Relaxed structures from a DFT study of interstitial C at the 1/2⟨110⟩ 60° dislocation in Ir (Fm-3m)

They can include metastable forms and reference structures, such as a clean host or a free molecule. Learned potentials proposed many of the starting structures, and made any amorphous part.

The defect in the dipole's cell (CIr630), relaxed in PBEsol with the first 417 atoms held:
631
Lattice="41.2196 0 -0.6772 1.2199 26.5685 0.7014 0 0 8.1259" pbc="T T T"
Ir 24.336 1.26 -0.314
Ir 26.027 3.374 -0.24
Ir 32.51 5.323 -0.163
Ir 27.737 5.492 -0.171
Ir 22.82 5.698 -0.175
Ir 34.148 7.5 -0.118
Ir 38.822 7.468 -0.115
Ir 29.502 7.641 -0.119
Ir 24.94 7.872 -0.109
Ir 20.484 8.04 -0.073
Ir 35.735 9.694 -0.085
Ir 40.367 9.702 -0.11
Ir 31.114 9.81 -0.072
Ir 26.536 10.019 -0.053
Ir 16.011 7.983 0.024
Ir 21.998 10.23 -0.01
Ir 28.119 12.183 -0.007
Ir 23.564 12.403 0.025
Ir 17.475 10.246 0.074
Ir 19.005 12.484 0.07
Ir 25.146 14.57 0.064
Ir 15.953 14.682 0.139
Ir 20.551 14.695 0.09
Ir 22.118 16.889 0.12
Ir 12.946 10.178 0.213
Ir 14.444 12.432 0.158
Ir 11.351 14.57 0.23
Ir 23.715 19.074 0.159
Ir 25.382 21.24 0.206
Ir 11.497 7.925 0.259
Ir 9.859 12.287 0.304
Ir 23.893 25.694 0.313
Ir 8.376 9.992 0.387
Ir 5.27 12.09 0.448
Ir 6.76 14.384 0.36
Ir 2.274 7.549 0.544
Ir 6.922 7.704 0.468
Ir 3.773 9.811 0.503
Ir 3.997 3.19 0.607
Ir 0.762 5.301 0.563
Ir 5.506 5.436 0.586
Ir 7.292 1.122 0.678
Ir 8.803 3.365 0.669
Ir 10.305 5.602 0.677
Ir 12.145 1.304 0.775
Ir 17.028 1.386 0.948
Ir 13.699 3.519 0.879
Ir 21.9 1.357 1.022
Ir 18.641 3.585 1.041
Ir 28.447 3.265 1.122
Ir 23.597 3.489 1.104
Ir 15.245 5.711 1.092
Ir 39.614 5.263 1.228
Ir 30.131 5.398 1.186
Ir 25.317 5.599 1.183
Ir 20.22 5.746 1.175
Ir 36.484 7.469 1.239
Ir 41.159 7.496 1.235
Ir 31.819 7.558 1.235
Ir 27.206 7.746 1.238
Ir 18.258 8.008 1.315
Ir 22.705 7.995 1.259
Ir 33.421 9.737 1.276
Ir 38.051 9.682 1.26
Ir 28.818 9.905 1.289
Ir 24.265 10.141 1.319
Ir 30.401 12.073 1.334
Ir 19.733 10.259 1.379
Ir 25.842 12.299 1.363
Ir 21.284 12.469 1.398
Ir 27.432 14.466 1.405
Ir 22.851 14.649 1.43
Ir 6.988 25.452 1.382
Ir 13.752 7.978 1.495
Ir 15.216 10.219 1.49
Ir 16.726 12.467 1.462
Ir 13.652 14.636 1.533
Ir 18.251 14.704 1.465
Ir 24.428 16.827 1.468
Ir 15.171 16.891 1.512
Ir 19.802 16.921 1.481
Ir 12.038 19.034 1.535
Ir 16.707 19.131 1.51
Ir 21.382 19.122 1.511
Ir 8.789 21.141 1.481
Ir 13.537 21.285 1.504
Ir 18.272 21.353 1.531
Ir 10.291 23.387 1.456
Ir 15.081 23.522 1.514
Ir 11.82 25.629 1.454
Ir 12.154 12.372 1.579
Ir 9.054 14.484 1.645
Ir 10.546 16.768 1.584
Ir 7.398 18.868 1.626
Ir 23.007 21.306 1.554
Ir 24.653 23.467 1.613
Ir 19.867 23.557 1.579
Ir 16.652 25.742 1.564
Ir 21.483 25.749 1.647
Ir 9.222 7.81 1.74
Ir 10.664 10.097 1.656
Ir 7.565 12.187 1.735
Ir 5.95 16.577 1.71
Ir 26.309 25.604 1.682
Ir 6.079 9.893 1.807
Ir 4.466 14.286 1.794
Ir 1.602 3.119 1.934
Ir 3.131 5.362 1.928
Ir 4.603 7.618 1.871
Ir 1.461 9.747 1.895
Ir 2.972 12.011 1.86
Ir 4.875 1.031 1.997
Ir 6.399 3.274 1.99
Ir 7.892 5.521 1.958
Ir 9.719 1.218 2.072
Ir 11.224 3.461 2.081
Ir 14.583 1.353 2.225
Ir 19.468 1.397 2.347
Ir 16.165 3.555 2.34
Ir 12.782 5.647 2.277
Ir 24.336 1.26 2.395
Ir 21.138 3.581 2.435
Ir 26.027 3.374 2.469
Ir 32.51 5.323 2.546
Ir 27.737 5.492 2.538
Ir 17.706 5.741 2.507
Ir 22.82 5.698 2.534
Ir 34.148 7.5 2.59
Ir 38.822 7.468 2.594
Ir 29.502 7.641 2.589
Ir 24.94 7.872 2.6
Ir 20.484 8.04 2.636
Ir 35.735 9.694 2.624
Ir 40.367 9.702 2.598
Ir 31.114 9.81 2.636
Ir 16.011 7.983 2.732
Ir 26.536 10.019 2.656
Ir 21.998 10.23 2.698
Ir 28.119 12.183 2.702
Ir 23.564 12.403 2.733
Ir 17.475 10.246 2.783
Ir 19.005 12.484 2.778
Ir 25.146 14.57 2.772
Ir 15.953 14.682 2.848
Ir 20.551 14.695 2.799
Ir 17.486 16.921 2.847
Ir 22.118 16.889 2.828
Ir 6.395 21.055 2.807
Ir 11.166 21.22 2.848
Ir 7.888 23.301 2.78
Ir 12.688 23.464 2.837
Ir 9.407 25.544 2.772
Ir 12.946 10.178 2.922
Ir 14.444 12.432 2.867
Ir 11.351 14.57 2.938
Ir 12.857 16.839 2.896
Ir 9.711 18.96 2.923
Ir 14.371 19.093 2.871
Ir 19.045 19.142 2.863
Ir 23.715 19.074 2.867
Ir 25.382 21.24 2.915
Ir 15.905 21.333 2.87
Ir 20.639 21.343 2.898
Ir 17.475 23.554 2.904
Ir 14.233 25.7 2.857
Ir 11.497 7.925 2.968
Ir 9.859 12.287 3.013
Ir 8.244 16.68 2.993
Ir 22.258 23.529 2.953
Ir 23.893 25.694 3.022
Ir 19.07 25.762 2.969
Ir 8.376 9.992 3.096
Ir 6.76 14.384 3.069
Ir 6.922 7.704 3.177
Ir 3.773 9.811 3.212
Ir 5.27 12.09 3.156
Ir 3.997 3.19 3.316
Ir 0.762 5.301 3.272
Ir 5.506 5.436 3.295
Ir 2.274 7.549 3.253
Ir 7.292 1.122 3.386
Ir 8.803 3.365 3.377
Ir 10.305 5.602 3.386
Ir 12.145 1.304 3.484
Ir 13.699 3.519 3.587
Ir 17.028 1.386 3.657
Ir 21.9 1.357 3.731
Ir 18.641 3.585 3.749
Ir 28.447 3.265 3.831
Ir 23.597 3.489 3.813
Ir 15.245 5.711 3.801
Ir 39.614 5.263 3.937
Ir 30.131 5.398 3.894
Ir 25.317 5.599 3.892
Ir 20.22 5.746 3.883
Ir 36.484 7.469 3.947
Ir 41.159 7.496 3.944
Ir 31.819 7.558 3.943
Ir 27.206 7.746 3.947
Ir 18.258 8.008 4.023
Ir 22.705 7.995 3.968
Ir 33.421 9.737 3.985
Ir 38.051 9.682 3.968
Ir 28.818 9.905 3.998
Ir 24.265 10.141 4.028
Ir 30.401 12.073 4.043
Ir 19.733 10.259 4.088
Ir 25.842 12.299 4.071
Ir 21.284 12.469 4.106
Ir 27.432 14.466 4.114
Ir 22.851 14.649 4.139
Ir 6.988 25.452 4.091
Ir 13.752 7.978 4.203
Ir 15.216 10.219 4.199
Ir 16.726 12.467 4.17
Ir 13.652 14.636 4.241
Ir 18.251 14.704 4.174
Ir 24.428 16.827 4.177
Ir 15.171 16.891 4.221
Ir 19.802 16.921 4.19
Ir 12.038 19.034 4.244
Ir 16.707 19.132 4.218
Ir 21.382 19.122 4.219
Ir 8.789 21.141 4.19
Ir 13.537 21.285 4.213
Ir 18.272 21.353 4.239
Ir 10.291 23.387 4.164
Ir 15.081 23.522 4.222
Ir 11.82 25.629 4.163
Ir 12.154 12.372 4.288
Ir 10.546 16.768 4.292
Ir 7.398 18.868 4.335
Ir 23.007 21.306 4.263
Ir 24.653 23.467 4.322
Ir 19.867 23.557 4.287
Ir 16.652 25.742 4.273
Ir 9.222 7.81 4.449
Ir 10.664 10.097 4.365
Ir 7.565 12.187 4.444
Ir 9.054 14.484 4.353
Ir 5.95 16.577 4.419
Ir 26.309 25.604 4.39
Ir 21.483 25.749 4.355
Ir 6.079 9.893 4.516
Ir 4.466 14.286 4.503
Ir 1.602 3.119 4.642
Ir 3.131 5.362 4.637
Ir 4.603 7.618 4.579
Ir 1.461 9.747 4.604
Ir 2.972 12.011 4.569
Ir 4.875 1.031 4.705
Ir 6.399 3.274 4.699
Ir 7.892 5.521 4.667
Ir 9.719 1.218 4.78
Ir 11.224 3.461 4.79
Ir 14.583 1.353 4.933
Ir 16.165 3.555 5.048
Ir 12.782 5.647 4.985
Ir 24.336 1.26 5.103
Ir 19.468 1.397 5.056
Ir 21.138 3.581 5.144
Ir 26.027 3.374 5.178
Ir 27.737 5.492 5.246
Ir 17.706 5.741 5.216
Ir 22.82 5.698 5.243
Ir 32.51 5.323 5.254
Ir 34.148 7.5 5.299
Ir 38.822 7.468 5.302
Ir 29.502 7.641 5.298
Ir 24.94 7.872 5.308
Ir 20.484 8.04 5.344
Ir 35.735 9.694 5.333
Ir 40.367 9.702 5.307
Ir 31.114 9.81 5.345
Ir 16.011 7.983 5.441
Ir 26.536 10.019 5.365
Ir 21.998 10.23 5.407
Ir 28.119 12.183 5.411
Ir 23.564 12.403 5.442
Ir 17.475 10.246 5.492
Ir 19.005 12.484 5.487
Ir 25.146 14.57 5.481
Ir 20.551 14.695 5.508
Ir 22.118 16.889 5.537
Ir 6.395 21.055 5.516
Ir 7.888 23.301 5.489
Ir 12.688 23.464 5.546
Ir 9.407 25.544 5.481
Ir 12.946 10.178 5.63
Ir 14.444 12.432 5.576
Ir 11.351 14.57 5.647
Ir 15.953 14.682 5.556
Ir 12.857 16.839 5.605
Ir 17.486 16.921 5.556
Ir 9.711 18.96 5.631
Ir 14.371 19.093 5.58
Ir 19.045 19.142 5.572
Ir 23.715 19.074 5.576
Ir 11.166 21.22 5.557
Ir 25.382 21.24 5.623
Ir 15.905 21.333 5.579
Ir 20.639 21.343 5.607
Ir 17.475 23.554 5.613
Ir 14.233 25.7 5.565
Ir 11.497 7.925 5.676
Ir 9.859 12.287 5.722
Ir 8.244 16.68 5.702
Ir 22.258 23.529 5.662
Ir 23.893 25.694 5.73
Ir 19.07 25.762 5.678
Ir 8.376 9.992 5.804
Ir 6.76 14.384 5.778
Ir 6.922 7.704 5.885
Ir 3.773 9.811 5.921
Ir 5.27 12.09 5.865
Ir 3.997 3.19 6.024
Ir 0.762 5.301 5.981
Ir 5.506 5.436 6.003
Ir 2.274 7.549 5.961
Ir 7.292 1.122 6.095
Ir 8.803 3.365 6.086
Ir 10.305 5.602 6.094
Ir 12.145 1.304 6.192
Ir 13.699 3.519 6.296
Ir 17.028 1.386 6.366
Ir 21.9 1.357 6.439
Ir 28.447 3.265 6.539
Ir 23.597 3.489 6.521
Ir 18.641 3.585 6.458
Ir 15.245 5.711 6.509
Ir 39.614 5.263 6.645
Ir 30.131 5.398 6.603
Ir 25.317 5.599 6.6
Ir 20.22 5.746 6.592
Ir 36.484 7.469 6.656
Ir 41.159 7.496 6.652
Ir 31.819 7.558 6.652
Ir 27.206 7.746 6.655
Ir 18.258 8.008 6.732
Ir 22.705 7.995 6.677
Ir 33.421 9.737 6.694
Ir 38.051 9.682 6.677
Ir 28.818 9.905 6.707
Ir 24.265 10.141 6.737
Ir 19.733 10.259 6.796
Ir 30.401 12.073 6.752
Ir 25.842 12.299 6.78
Ir 21.284 12.469 6.815
Ir 27.432 14.466 6.823
Ir 22.851 14.649 6.848
Ir 6.988 25.452 6.799
Ir 13.752 7.978 6.912
Ir 15.216 10.219 6.908
Ir 16.726 12.467 6.879
Ir 18.251 14.704 6.882
Ir 24.428 16.827 6.886
Ir 15.171 16.891 6.929
Ir 19.802 16.921 6.899
Ir 16.707 19.132 6.927
Ir 21.382 19.122 6.928
Ir 8.789 21.141 6.899
Ir 13.537 21.285 6.922
Ir 18.272 21.353 6.948
Ir 10.291 23.387 6.873
Ir 15.081 23.522 6.931
Ir 11.82 25.629 6.871
Ir 12.154 12.372 6.997
Ir 13.652 14.636 6.95
Ir 10.546 16.768 7.001
Ir 7.398 18.868 7.043
Ir 12.038 19.034 6.952
Ir 23.007 21.306 6.971
Ir 24.653 23.467 7.03
Ir 19.867 23.557 6.996
Ir 16.652 25.742 6.982
Ir 10.664 10.097 7.074
Ir 9.054 14.484 7.062
Ir 5.95 16.577 7.128
Ir 26.309 25.604 7.099
Ir 21.483 25.749 7.064
Ir 9.222 7.81 7.158
Ir 6.079 9.893 7.224
Ir 7.565 12.187 7.153
Ir 4.466 14.286 7.211
Ir 3.131 5.362 7.346
Ir 4.603 7.618 7.288
Ir 1.461 9.747 7.313
Ir 2.972 12.011 7.277
Ir 4.875 1.031 7.414
Ir 1.602 3.119 7.351
Ir 6.399 3.274 7.407
Ir 7.892 5.521 7.376
Ir 9.719 1.218 7.489
Ir 11.224 3.461 7.498
Ir 14.583 1.353 7.642
Ir 12.782 5.647 7.694
Ir 19.468 1.397 7.765
Ir 16.165 3.555 7.757
Ir 21.138 3.581 7.852
Ir 17.706 5.741 7.925
Ir 6.395 21.055 8.225
Ir 7.888 23.301 8.198
Ir 9.407 25.544 8.19
Ir 12.857 16.839 8.313
Ir 17.486 16.921 8.265
Ir 9.711 18.96 8.34
Ir 14.371 19.093 8.289
Ir 19.045 19.142 8.28
Ir 11.166 21.22 8.266
Ir 15.905 21.333 8.287
Ir 20.639 21.343 8.316
Ir 12.688 23.464 8.254
Ir 17.475 23.554 8.321
Ir 14.233 25.7 8.274
Ir 8.244 16.68 8.411
Ir 22.258 23.529 8.371
Ir 19.07 25.762 8.387
Ir 34.02 0.859 -0.258
Ir 29.18 1.054 -0.291
Ir 38.837 0.836 -0.174
Ir 35.645 3.042 -0.184
Ir 30.855 3.173 -0.223
Ir 40.421 3.064 -0.126
Ir 37.246 5.249 -0.139
Ir 37.294 11.893 -0.066
Ir 38.829 14.119 -0.058
Ir 40.35 16.359 -0.082
Ir 41.828 18.598 -0.089
Ir 32.692 11.986 -0.032
Ir 34.269 14.16 0.001
Ir 29.712 14.355 0.037
Ir 35.839 16.329 0.024
Ir 31.298 16.523 0.079
Ir 26.731 16.739 0.107
Ir 37.335 18.571 0.074
Ir 32.901 18.688 0.134
Ir 28.349 18.906 0.156
Ir 34.867 20.811 0.197
Ir 30.079 21.055 0.196
Ir 40.386 20.875 0.309
Ir 36.737 22.906 0.305
Ir 31.849 23.189 0.279
Ir 27.04 23.386 0.268
Ir 28.719 25.51 0.337
Ir 3.669 16.475 0.44
Ir 33.566 25.296 0.363
Ir 2.176 14.204 0.511
Ir 41.84 23.088 0.517
Ir 38.45 25.159 0.458
Ir 2.469 0.957 0.607
Ir 0.673 11.947 0.552
Ir 36.424 0.815 1.134
Ir 31.602 0.949 1.076
Ir 26.759 1.157 1.052
Ir 33.255 3.089 1.145
Ir 38.032 3.038 1.197
Ir 34.881 5.266 1.203
Ir 41.11 14.149 1.249
Ir 34.99 11.923 1.307
Ir 39.593 11.906 1.263
Ir 36.552 14.105 1.33
Ir 38.096 16.332 1.327
Ir 3.979 20.99 1.34
Ir 2.152 25.296 1.283
Ir 31.989 14.251 1.375
Ir 33.563 16.407 1.412
Ir 39.582 18.607 1.371
Ir 5.49 23.212 1.393
Ir 29.021 16.636 1.451
Ir 35.131 18.539 1.464
Ir 30.636 18.796 1.5
Ir 26.039 18.996 1.513
Ir 37.912 20.799 1.55
Ir 32.413 20.95 1.535
Ir 27.728 21.153 1.564
Ir 34.29 23.062 1.642
Ir 29.434 23.288 1.629
Ir 36.005 25.184 1.746
Ir 31.135 25.404 1.701
Ir 2.846 18.652 1.84
Ir 39.421 23.024 1.792
Ir 0.055 0.894 1.915
Ir 1.394 16.399 1.877
Ir 40.936 25.245 1.878
Ir 29.181 1.052 2.417
Ir 38.853 0.847 2.536
Ir 34.018 0.858 2.454
Ir 35.646 3.042 2.525
Ir 30.855 3.172 2.486
Ir 1.526 20.937 2.495
Ir 40.425 3.068 2.583
Ir 37.246 5.248 2.57
Ir 37.293 11.894 2.643
Ir 40.348 16.359 2.628
Ir 41.825 18.593 2.623
Ir 32.691 11.985 2.676
Ir 38.829 14.119 2.652
Ir 34.269 14.158 2.709
Ir 29.71 14.351 2.745
Ir 35.838 16.327 2.734
Ir 3.063 23.131 2.675
Ir 4.567 25.364 2.698
Ir 31.294 16.519 2.788
Ir 26.732 16.739 2.815
Ir 37.358 18.516 2.774
Ir 32.896 18.692 2.847
Ir 28.349 18.905 2.864
Ir 34.667 20.746 2.909
Ir 30.096 21.059 2.918
C 36.554 21.099 2.95
Ir 40.36 20.871 3.044
Ir 31.855 23.185 2.987
Ir 27.04 23.385 2.977
Ir 28.72 25.509 3.046
Ir 3.669 16.475 3.148
Ir 5.109 18.755 3.075
Ir 36.847 23.073 3.059
Ir 33.563 25.292 3.071
Ir 2.176 14.204 3.22
Ir 41.833 23.086 3.229
Ir 38.521 25.198 3.173
Ir 2.467 0.956 3.316
Ir 0.673 11.947 3.26
Ir 36.426 0.818 3.844
Ir 31.602 0.948 3.784
Ir 26.759 1.157 3.76
Ir 38.032 3.039 3.905
Ir 33.255 3.089 3.854
Ir 34.881 5.266 3.912
Ir 34.989 11.923 4.016
Ir 39.593 11.906 3.971
Ir 36.552 14.105 4.04
Ir 41.11 14.149 3.958
Ir 38.095 16.331 4.048
Ir 2.148 25.294 3.994
Ir 31.989 14.251 4.082
Ir 33.563 16.406 4.121
Ir 39.576 18.602 4.095
Ir 3.986 20.987 4.055
Ir 5.487 23.212 4.101
Ir 29.021 16.637 4.16
Ir 35.137 18.53 4.175
Ir 30.635 18.796 4.212
Ir 26.04 18.997 4.221
Ir 37.931 20.825 4.308
Ir 32.418 20.957 4.296
Ir 27.73 21.153 4.272
Ir 29.435 23.288 4.337
Ir 34.291 23.066 4.355
Ir 31.135 25.405 4.412
Ir 2.845 18.652 4.548
Ir 39.413 23.024 4.521
Ir 36.016 25.186 4.461
Ir 0.054 0.894 4.626
Ir 1.395 16.397 4.585
Ir 40.929 25.241 4.59
Ir 29.18 1.053 5.125
Ir 38.838 0.837 5.246
Ir 34.021 0.857 5.164
Ir 35.645 3.042 5.233
Ir 30.855 3.172 5.195
Ir 1.524 20.933 5.2
Ir 40.421 3.064 5.292
Ir 37.246 5.249 5.279
Ir 40.35 16.356 5.335
Ir 41.824 18.594 5.335
Ir 37.293 11.893 5.351
Ir 32.691 11.986 5.385
Ir 38.829 14.115 5.362
Ir 34.269 14.157 5.418
Ir 35.838 16.326 5.448
Ir 3.061 23.131 5.38
Ir 4.567 25.363 5.407
Ir 29.712 14.354 5.453
Ir 31.299 16.523 5.497
Ir 26.731 16.739 5.524
Ir 37.333 18.571 5.503
Ir 32.904 18.689 5.554
Ir 28.348 18.906 5.573
Ir 34.855 20.815 5.629
Ir 30.082 21.058 5.639
Ir 31.849 23.189 5.697
Ir 27.039 23.385 5.685
Ir 5.111 18.755 5.782
Ir 40.37 20.873 5.773
Ir 36.75 22.912 5.769
Ir 33.566 25.295 5.78
Ir 28.718 25.51 5.754
Ir 2.177 14.203 5.928
Ir 3.669 16.474 5.856
Ir 41.839 23.082 5.946
Ir 38.456 25.164 5.875
Ir 2.467 0.956 6.025
Ir 0.673 11.947 5.968
Ir 31.604 0.949 6.493
Ir 26.759 1.158 6.47
Ir 36.426 0.815 6.553
Ir 38.03 3.037 6.614
Ir 33.252 3.097 6.563
Ir 34.882 5.267 6.621
Ir 34.99 11.922 6.725
Ir 39.594 11.903 6.681
Ir 36.552 14.1 6.748
Ir 41.11 14.148 6.667
Ir 38.096 16.333 6.749
Ir 2.148 25.294 6.704
Ir 31.989 14.25 6.791
Ir 33.566 16.411 6.829
Ir 39.573 18.597 6.795
Ir 3.986 20.99 6.759
Ir 5.494 23.214 6.808
Ir 29.021 16.636 6.868
Ir 35.13 18.546 6.883
Ir 30.635 18.793 6.918
Ir 26.038 18.996 6.93
Ir 37.891 20.833 7.002
Ir 32.468 20.962 6.98
Ir 27.721 21.154 6.981
Ir 29.44 23.292 7.045
Ir 34.308 23.06 7.062
Ir 31.139 25.408 7.119
Ir 39.367 23.016 7.219
Ir 36.015 25.183 7.17
Ir 0.052 0.892 7.333
Ir 1.395 16.397 7.293
Ir 2.851 18.65 7.252
Ir 40.925 25.238 7.298
Ir 1.592 20.939 7.924
Ir 3.077 23.142 8.091
Ir 4.577 25.367 8.115
Ir 5.11 18.754 8.493
